DFT results

r²SCAN+rVV10 gives the (110) surface of ZnCN2 (I-42d) a surface energy of 0.53 J m⁻².
r2SCAN meta-GGA predicts that the (10-12) face of K6Ta3Nb3O12(BO3)4 (P-62m, hexagonal) has a surface energy of 1.16 J m⁻².
DFT (PBEsol) gives the (2 0 1) face of BaAg9 (C2/m, monoclinic) a surface energy of 0.76 J m⁻².
r²SCAN+rVV10 predicts that the (1 1 0) face of Sr3SnTe4 (Pm-3m, cubic) has a surface energy of 0.55 J m⁻².
r2SCAN meta-GGA gives the (0 1 0) face of CaLa3Rh4O14 (Pmma, orthorhombic) a surface energy of 1.25 J m⁻².
r2SCAN meta-GGA predicts that the (1 1 0) face of MnAlSi (P4/nmm, tetragonal) has a surface energy of 1.63 J m⁻².
r²SCAN+rVV10 gives the (2 0 1) face of Sb2Te3 (C2/m, monoclinic) a surface energy of 0.24 J m⁻².
r²SCAN+rVV10 gives the (0 1 1) face of Cs3AsTe3 (P2_1/c, monoclinic) a surface energy of 0.27 J m⁻².
r2SCAN meta-GGA gives the (0 1 1) face of Sr3Ca2YAlSn5O18 (P2_1/m, monoclinic) a surface energy of 0.95 J m⁻².
r2SCAN meta-GGA gives the (0001) face of BaMgPdPtO6 (P-31m, trigonal) a surface energy of 0.87 J m⁻².
r2SCAN meta-GGA predicts that the (1 5 1) face of TaMo (Cmmm, orthorhombic) has a surface energy of 3.16 J m⁻².
r2SCAN meta-GGA predicts that the (1 0 -2) face of IrPtP4 (P2_1/c, monoclinic) has a surface energy of 1.80 J m⁻².
r2SCAN meta-GGA predicts that the (3 1 -1) face of PbTa2O6 (C2/c, monoclinic) has a surface energy of 0.81 J m⁻².
r²SCAN+U predicts that the (3 1 0) face of MnPdPt2O6 (Cmmm, orthorhombic) (remark: may be polar) has a surface energy of 1.64 J m⁻².
r2SCAN meta-GGA predicts that the (100) surface of NiCu3Be4 (Im-3m) (no spin) has a surface energy of 2.19 J m⁻².
r²SCAN+rVV10 predicts that the (0 1 1) face of Cs4Te2Se3S (Pm, monoclinic) has a surface energy of 0.26 J m⁻².